Simulation summary

Within PBEsol ΔSCF on r2SCAN+rVV10 geometries, a surface Ti atom (bonded to 5 O, and to O of the adsorbate; 2.5 Å below the adsorbate-free surface's top heavy atom) beside intact adsorbed EtOH on chlorinated rutile TiO2(110), with 2.6 terminal Cl and 2.6 bridging Cl per nm² (coverage 0.87 per nm²) (remark: its lab check passed, but had no case like this; the substrate's Ti line converged slowly; less sure, as electrons probably drifted into a level that the hole pulls down; less sure for a transition metal in a compound) is found to have a Ti 2p3/2 binding energy shift relative to the substrate peak of 0.11 eV. the reaction Ru(CH2CHCHCH2)(PhEt)(g) + 26/3 O3(g) → Ru(s) + 12 CO2(g) + 6 H2(g) + 2 H2O(g) (PhEt: ethylbenzene) was studied in CCSD(T) with measured sublimation enthalpies, where its reaction enthalpy at 298 K equals -69.12 eV.